DFT results

compound & symmetry & method & formation energy per atom [eV/atom] \\
\hline
lead cadmium selenide Pb$_{2}$CdSe$_{3}$ & P$\bar{3}$m1 & PET-OMat-S (machine-learned potential) & -0.53 \\